{"compound": "FHLa2NiO4", "space_group": "Ama2, No. 40", "method": "r²SCAN+U", "net magnetic moment μ [μ_B/atom]": 0.00}
{"compound": "Ba3ScS4Br", "space_group": "I4/mcm", "method": "PBE", "net magnetic moment μ [μ_B/atom]": 0.00}
{"compound": "B2CrO6Sc", "space_group": "R-3, No. 148", "method": "r²SCAN+U", "remark": "the magnetic order is undecided", "net magnetic moment μ [μ_B/atom]": 0.30}
{"compound": "Cl4Ge2ILi", "space_group": "C2, No. 5", "method": "rev-vdW-DF2", "net magnetic moment μ [μ_B/atom]": 0.00}
{"compound": "titanium monohydride (TiH)", "space_group": "Cccm, No. 66", "method": "r2SCAN", "remark": "the magnetic order is undecided", "net magnetic moment μ [μ_B/atom]": 0.07}
{"compound": "F2OTc", "space_group": "I4/mcm, No. 140", "method": "r²SCAN+rVV10", "net magnetic moment μ [μ_B/atom]": 0.00}
{"compound": "magnesium silicofluoride (MgSiF6)", "space_group": "R-3, No. 148", "method": "HSE06", "net magnetic moment μ [μ_B/atom]": 0.00}
{"compound": "lithium barium phosphide LiBaP", "space_group": "P6_3/mmc, No. 194", "method": "PBE", "net magnetic moment μ [μ_B/atom]": 0.00}